monoclinic Sr2MoO5 [C2/m], Cr incorporated on the Mo sublattice, 1-in-4 replacement / r2SCAN0 / calculated width of the largest electronic gap close to EF 3.458 eV / calculated occupied-unoccupied gap 3.458 eV
BaAlGe [P63/mmc], Rb substituting for Ba (site 1 of 2), 1 in 16 / HISS / density of states N(E) averaged over approximately EF ± 0.4 eV 0.383 states/eV per atom
Ti6Cu4In5Pb [Amm2] / r2SCAN meta-GGA / density of states N(E) averaged over approximately EF ± 0.4 eV 0.686 states/eV per atom
orthorhombic Ta3V2Pd [Cmmm] / HSE06 hybrid DFT / calculated band gap 0.00 eV
tetragonal Ta5Rh4Pt [P4/mmm], (101) face, d_slab = 11.2 Å / r2SCAN meta-GGA / average distance from each atom to its closest neighbor 2.693 Å / slab thickness d between the centres of the outermost atoms 10.41 Å / closest atom–atom distance 2.612 Å
Mg4Au2In [R-3m], (10-11) surface, 11.9 Å film / HSE06 hybrid DFT / electron work function 3.71 eV
Pt2Se3Te [Pm], sheet, 3 layers / rev-vdW-DF2 (remark: doubtful) / electron work function 4.54 eV
KIrF6, (11-20) film, about 8 Å thick (on the ordered crystal's own axes), with Br for the outermost F / HSE06 hybrid DFT (remark: doubtful: the cells may be in different spin or electronic states, so their differences needn't come from the stated change) / calculated direct gap Eg,dir 0.924 eV
tetragonal CaLa4Zn5 [P4/mmm], (110) face, d_slab = 7.8 Å / PET-MAD-S 1.6 (machine-learned potential) / surface formation energy 0.82 J/m²
triclinic SnSi5C2Ge4 [P1], neutral missing Si atom (site 4 of 5), 24 atoms/cell / DFT-LDA / density of states N(E) averaged over approximately EF ± 0.4 eV 0.155 states/eV per atom
orthorhombic Au3In2Sb [Cmcm] / r2SCAN meta-GGA / mean atomic volume 22.8 Å^3/atom
InAlPAs [P-4m2], neutral As-on-P antisite, 32-atom cell, from the pure elements / r2SCAN+D3(BJ)-ATM+SOC / E_f 0.11 eV
trigonal MoVSe4 [P-3m1], Bi incorporated on the vanadium sublattice, 1-in-6 replacement / r2SCAN+D3(BJ) / density of states N(E) averaged over approximately EF ± 0.4 eV 0.209 states/eV per atom / spin polarisation in the vicinity of the Fermi level 17.96 % / total spin moment per cell 4.803 μB / largest on-site spin moment 1.138 μB
orthorhombic TiWB2 [Pmc21], (010) face, d_slab = 9.0 Å / BLYP / density of states N(E) averaged over approximately EF ± 0.2 eV 0.523 states/eV per atom
orthorhombic silver indium sulfide, (100) face, d_slab = 3.5 Å / vdW-DF2 / electron affinity (EA) 4.16 eV
orthorhombic FrRb4H5 [Immm], (100) face, d_slab = 8.5 Å / HSE06 hybrid DFT / slab thickness d between the centres of the outermost atoms 6.637 Å / closest atom–atom distance 2.776 Å